First-principles data

compound  space group  method  result
tetragonal Na$_{2}$AgAsSe$_{4}$  I-4  r2SCAN+rVV10  electrons per atom (filled shells, Ag 4d) 9.8; band centre from the valence band top (filled shells, Ag 4d) -3.68 eV; electrons per atom (filled shells, As 4s) 1.5; band centre from the valence band top (filled shells, As 4s) -12.76 eV; electrons per atom (filled shells, As 4p) 2.9; electrons per atom (filled shells, Se 4p) 4.7
cubic ZnIr$_{2}$Se$_{4}$  Fd-3m  DFT (r2SCAN)  electrons per atom (filled shells, Zn 3d) 10; band centre from the valence band top (filled shells, Zn 3d) -7.32 eV; electrons per atom (filled shells, Ir 5d) 7.7; band centre from the valence band top (filled shells, Ir 5d) -2.57 eV; electrons per atom (filled shells, Se 4p) 4.5; band centre from the valence band top (filled shells, Se 4p) -3.86 eV
orthorhombic BaRhSn$_{4}$  Cmcm  DFT (r2SCAN)  electrons per atom (filled shells, Sn 5p) 2.7; band centre from the Fermi level (filled shells, Sn 5p) -2.99 eV
orthorhombic RbZnPuF$_{6}$  Imma  r2SCAN+U  electrons per atom (filled shells, Pu 5f) 5.2; band centre from the valence band top (filled shells, Pu 5f) -0.46 eV; electrons per atom (filled shells, F 2p) 5.6; band centre from the valence band top (filled shells, F 2p) -4.96 eV
rhombohedral La$_{2}$Fe$_{2}$Ni$_{15}$  R-3m  DFT (r2SCAN)  electrons per atom (filled shells, La 5d) 2.5; band centre from the Fermi level (filled shells, La 5d) -2.92 eV; electrons per atom (filled shells, La 4f) 0.2; band centre from the Fermi level (filled shells, La 4f) -1.91 eV; electrons per atom (filled shells, Fe 3d) 6.6; band centre from the Fermi level (filled shells, Fe 3d) -3.28 eV
orthorhombic VRu$_{6}$Ga$_{5}$  Immm  DFT (r2SCAN)  electrons per atom (filled shells, V 3d) 3.6; band centre from the Fermi level (filled shells, V 3d) -2.56 eV; electrons per atom (filled shells, Ru 4d) 7.4; band centre from the Fermi level (filled shells, Ru 4d) -2.23 eV; electrons per atom (filled shells, Ga 4s) 1.0; band centre from the Fermi level (filled shells, Ga 4s) -7.49 eV
rhombohedral ScHf$_{3}$Al$_{8}$  R3m  DFT (r2SCAN)  electrons per atom (filled shells, Sc 3d) 1.9; band centre from the Fermi level (filled shells, Sc 3d) -1.73 eV; electrons per atom (filled shells, Hf 5d) 3.2; band centre from the Fermi level (filled shells, Hf 5d) -2.04 eV; electrons per atom (filled shells, Al 3p) 2.3; band centre from the Fermi level (filled shells, Al 3p) -3.99 eV
monoclinic Pd$_{2}$HfTe$_{3}$  P2$_{1}$/m  r2SCAN+rVV10  electrons per atom (filled shells, Pd 4d) 9.3; band centre from the Fermi level (filled shells, Pd 4d) -3.08 eV; electrons per atom (filled shells, Hf 5d) 3.0; band centre from the Fermi level (filled shells, Hf 5d) -2.54 eV; electrons per atom (filled shells, Te 5s) 1.8; band centre from the Fermi level (filled shells, Te 5s) -11.22 eV
orthorhombic Gd$_{3}$Ir  Pnma  DFT (r2SCAN)  electrons per atom (filled shells, Gd 5d) 2.1; band centre from the Fermi level (filled shells, Gd 5d) -1.82 eV; electrons per atom (filled shells, Gd 4f) 7.0; band centre from the Fermi level (filled shells, Gd 4f) -5.46 eV; electrons per atom (filled shells, Ir 5d) 8.0; band centre from the Fermi level (filled shells, Ir 5d) -2.81 eV
Zn5Ga4Al2  C2/m  DFT (r2SCAN)  electrons per atom (filled shells, Al 3p) 2.5; band centre from the Fermi level (filled shells, Al 3p) -4.55 eV
monoclinic CaCuGe$_{2}$O$_{6}$  C2/c  r2SCAN+U  electrons per atom (filled shells, Cu 3d) 9.2; band centre from the valence band top (filled shells, Cu 3d) -3.29 eV; electrons per atom (filled shells, Ge 4s) 0.5; band centre from the valence band top (filled shells, Ge 4s) -7.34 eV; electrons per atom (filled shells, Ge 4p) 1.0; band centre from the valence band top (filled shells, Ge 4p) -4.07 eV
orthorhombic Au$_{3}$Sb  Pmmn  DFT (r2SCAN)  electrons per atom (filled shells, Au 5d) 9.7; band centre from the Fermi level (filled shells, Au 5d) -4.39 eV; electrons per atom (filled shells, Sb 5s) 1.9; band centre from the Fermi level (filled shells, Sb 5s) -9.30 eV; electrons per atom (filled shells, Sb 5p) 3.3; band centre from the Fermi level (filled shells, Sb 5p) -3.89 eV
La2NiCoO6  P21/c  r2SCAN+U  electrons per atom (filled shells, La 5d) 1.1; band centre from the valence band top (filled shells, La 5d) -3.18 eV; electrons per atom (filled shells, La 4f) 0.2; band centre from the valence band top (filled shells, La 4f) -2.26 eV; electrons per atom (filled shells, Ni 3d) 8.1; band centre from the valence band top (filled shells, Ni 3d) -3.26 eV
monoclinic palladium(II) selenite  P2$_{1}$/m  r2SCAN+rVV10  electrons per atom (filled shells, Pd 4d) 8.5; band centre from the valence band top (filled shells, Pd 4d) -1.95 eV; electrons per atom (filled shells, Se 4p) 2.1; band centre from the valence band top (filled shells, Se 4p) -5.93 eV; electrons per atom (filled shells, O 2p) 4.7; band centre from the valence band top (filled shells, O 2p) -4.33 eV
K2HfTiO5  Cmc21  DFT (r2SCAN)  electrons per atom (filled shells, O 2p) 5.0; band centre from the valence band top (filled shells, O 2p) -1.73 eV
rhombohedral Sr$_{3}$LaTa$_{3}$O$_{12}$  R3m  DFT (r2SCAN)  electrons per atom (filled shells, La 5d) 1.1; band centre from the valence band top (filled shells, La 5d) -2.66 eV; electrons per atom (filled shells, La 4f) 0.2; band centre from the valence band top (filled shells, La 4f) -1.74 eV; electrons per atom (filled shells, Ta 5d) 2.4; band centre from the valence band top (filled shells, Ta 5d) -3.57 eV
tetragonal Ba$_{2}$CuAu$_{3}$Bi$_{4}$  P-4m2  r2SCAN+rVV10  electrons per atom (filled shells, Bi 6s) 1.9; band centre from the Fermi level (filled shells, Bi 6s) -11.15 eV; electrons per atom (filled shells, Bi 6p) 3.9; band centre from the Fermi level (filled shells, Bi 6p) -3.03 eV
tetragonal UPt$_{2}$Si$_{2}$  P4/nmm  DFT (r2SCAN)  electrons per atom (filled shells, Si 3p) 2.7; band centre from the Fermi level (filled shells, Si 3p) -4.25 eV
triclinic C$_{21}$H$_{23}$NO$_{5}$S  P1  r2SCAN+rVV10  electrons per atom (filled shells, N 2p) 3.5; band centre from the valence band top (filled shells, N 2p) -4.90 eV; electrons per atom (filled shells, S 3p) 3.9; band centre from the valence band top (filled shells, S 3p) -2.33 eV
tetragonal SrIrPtGa$_{2}$  P4/nmm  DFT (r2SCAN)  electrons per atom (filled shells, Ga 4p) 2.2; band centre from the Fermi level (filled shells, Ga 4p) -3.47 eV
tetragonal Pd$_{6}$In$_{2}$B  P4/mmm  DFT (r2SCAN)  electrons per atom (filled shells, Pd 4d) 9.3; band centre from the Fermi level (filled shells, Pd 4d) -3.41 eV; electrons per atom (filled shells, In 5s) 1.1; band centre from the Fermi level (filled shells, In 5s) -6.27 eV; electrons per atom (filled shells, In 5p) 1.9; band centre from the Fermi level (filled shells, In 5p) -3.89 eV
Fe(C3H6O)2(SCN)2  P-1  r2SCAN+rVV10  electrons per atom (filled shells, N 2p) 3.8; band centre from the valence band top (filled shells, N 2p) -5.25 eV; electrons per atom (filled shells, H 1s) 0.6; band centre from the valence band top (filled shells, H 1s) -6.62 eV; electrons per atom (filled shells, Fe 3d) 6.2; band centre from the valence band top (filled shells, Fe 3d) -3.17 eV
orthorhombic Sr$_{3}$Cu$_{2}$In$_{9}$  Immm  DFT (r2SCAN)  electrons per atom (filled shells, Cu 3d) 9.8; band centre from the Fermi level (filled shells, Cu 3d) -3.01 eV; electrons per atom (filled shells, In 5s) 1.2; band centre from the Fermi level (filled shells, In 5s) -5.77 eV; electrons per atom (filled shells, In 5p) 2.4; band centre from the Fermi level (filled shells, In 5p) -2.76 eV
monoclinic Pd$_{5}$Pt$_{2}$Cu$_{4}$  C2/m  DFT (r2SCAN)  electrons per atom (filled shells, Pd 4d) 9.4; band centre from the Fermi level (filled shells, Pd 4d) -2.66 eV; electrons per atom (filled shells, Pt 5d) 9.1; band centre from the Fermi level (filled shells, Pt 5d) -2.94 eV; electrons per atom (filled shells, Cu 3d) 9.8; band centre from the Fermi level (filled shells, Cu 3d) -2.15 eV
monoclinic C$_{14}$H$_{14}$N$_{2}$Na$_{2}$O$_{5}$  Pc  r2SCAN+rVV10  electrons per atom (filled shells, H 1s) 0.6; band centre from the valence band top (filled shells, H 1s) -6.61 eV
tetragonal BaNbAs  P4/nmm  r2SCAN+rVV10  electrons per atom (filled shells, As 4p) 4.2; band centre from the Fermi level (filled shells, As 4p) -3.30 eV
tetragonal Ti$_{5}$CoSb$_{2}$  I4/mcm  DFT (r2SCAN)  electrons per atom (filled shells, Sb 5p) 3.8; band centre from the Fermi level (filled shells, Sb 5p) -3.83 eV
monoclinic Au$_{2}$TiTe$_{3}$  C2/m  r2SCAN+rVV10  electrons per atom (filled shells, Au 5d) 9.7; band centre from the valence band top (filled shells, Au 5d) -4.74 eV; electrons per atom (filled shells, Ti 3d) 2.8; band centre from the valence band top (filled shells, Ti 3d) -2.24 eV; electrons per atom (filled shells, Te 5s) 1.9; band centre from the valence band top (filled shells, Te 5s) -11.79 eV
hexagonal Zr$_{6}$GaBi$_{2}$  P-62m  DFT (r2SCAN)  electrons per atom (filled shells, Bi 6s) 1.6; band centre from the Fermi level (filled shells, Bi 6s) -11.77 eV; electrons per atom (filled shells, Bi 6p) 3.6; band centre from the Fermi level (filled shells, Bi 6p) -3.50 eV
trigonal Ba$_{3}$LaBi$_{2}$O$_{9}$  P-3m1  DFT (r2SCAN)  electrons per atom (filled shells, Bi 6s) 1.2; band centre from the Fermi level (filled shells, Bi 6s) -9.57 eV; electrons per atom (filled shells, Bi 6p) 1.2; band centre from the Fermi level (filled shells, Bi 6p) -5.15 eV; electrons per atom (filled shells, O 2p) 5.0; band centre from the Fermi level (filled shells, O 2p) -3.22 eV
orthorhombic Y$_{2}$Ga$_{3}$  Cmcm  DFT (r2SCAN)  electrons per atom (filled shells, Y 4d) 1.9; band centre from the Fermi level (filled shells, Y 4d) -1.74 eV; electrons per atom (filled shells, Ga 4s) 1.0; band centre from the Fermi level (filled shells, Ga 4s) -6.79 eV; electrons per atom (filled shells, Ga 4p) 2.4; band centre from the Fermi level (filled shells, Ga 4p) -2.45 eV
orthorhombic MoPt$_{2}$Ge$_{2}$Si  Pmc2$_{1}$  DFT (r2SCAN)  electrons per atom (filled shells, Mo 4d) 5.5; band centre from the Fermi level (filled shells, Mo 4d) -2.82 eV; electrons per atom (filled shells, Pt 5d) 8.9; band centre from the Fermi level (filled shells, Pt 5d) -4.42 eV; electrons per atom (filled shells, Ge 4s) 1.3; band centre from the Fermi level (filled shells, Ge 4s) -9.64 eV